rev-vdW-DF2 gives the reaction RuCp2* + O* → Ru(cyclo[CCHCHCHCH])(Cp)* + OH* on Ru(0001) precovered with 5.0 O per nm² (1.59 nm² cell) (remark: this method missed its lab check on clean surfaces' barriers; the clean surface was searched harder than the layer; only an estimate, as no saddle converged; the clean surface's cell may differ in width) a ΔΔE_TS (covered − clean, each vs. gas phase) of 0.69 eV.

r2SCAN+rVV10//rev-vdW-DF2 gives the reaction NH3* → NH2* + H* on Mo(110) precovered with 1.1 PhEt per nm² (1.75 nm² cell, PhEt: ethylbenzene) (remark: the same calculation in rev-vdW-DF2 missed its lab check on clean surfaces' barriers; the clean surface's cell may differ in width) a ΔΔE_TS (covered − clean, each vs. gas phase) of 0.11 eV.